DFT results

crystal, space group, case, theory, remark, result
Pt₄AsTe₃, No. 166, -, DFT-r2SCAN, -, magnetization M 0.00 Bohr magnetons per atom
Mg₈V₁₅AsO₃₁N, No. 1, -, r2SCAN+U, -, D_calc 4.28 g cm⁻³; decomposition energy ΔEd (compound minus competing phases) 45 meV per atom
MgCd₂MnTe₄, No. 82, -, DFT-HSE06, -, computed bandgap 2.31 eV
KCuS, Pnma, "neutral Cu vacancy, Cu-rich", DFT-r2SCAN, -, energy of formation 1.36 eV
Zn₂InGaAl₂Sn₂N₈, No. 7, -, r2SCAN+rVV10, -, formation enthalpy -0.58 eV/atom
Co3RhIr2, P-62m, -, DFT-r2SCAN, -, "max. atomic moment 2.16 μ_B; net magnetization 1.19 T; unsigned degree of spin polarisation at EF 52 %; lowest energy among non-FM spin configurations, referenced to FM 69.3 meV per magnetic atom"
KBaCdPTe, No. 36, -, r2SCAN+rVV10, -, shear modulus 13 GPa; modulus of elasticity in tension 32 GPa
TiTaFe4Al2H, Pmmm, -, DFT-r2SCAN, -, magnetization M 0.00 Bohr magnetons per atom
MgFeIr₃Be, No. 156, -, DFT-r2SCAN, -, computed bandgap 0.00 eV
Co₄Ni₁₆OsPt₁₉, No. 82, -, DFT-r2SCAN, -, magnetization M 0.79 Bohr magnetons per atom
LaAlS3, Pna21, -, DFT-HSE06, -, computed minimum direct energy gap 3.46 eV; computed band gap in the presence of spin-orbit coupling 3.40 eV
In2O3, R-3m, -, DD-r2SCANH with spin-orbit coupling, -, lowest direct band-to-band transition energy minus band gap in DD-r2SCANH 0.00 eV
Sc2Ga4O9, C2/m, (100) surface, the study of adsorption in HSE06+D4 (starting from r2SCAN's structures), at this coverage, ΔE_H* (HSE06+D4) 1.10 eV
Mg₂Ni₂Ta₂O₉, No. 165, -, r2SCANh, -, computed minimum direct energy gap 4.55 eV; computed band gap in the presence of spin-orbit coupling 4.49 eV; D_calc 7.04 g cm⁻³; decomposition energy ΔEd (compound minus competing phases) 19 meV per atom
WO(P2O7), C2/m, -, r2SCAN+rVV10, -, magnetization M 0.00 Bohr magnetons per atom
Nb2RuIrAu2, P2/m, -, DFT-PBEsol, -, formation enthalpy -0.19 eV/atom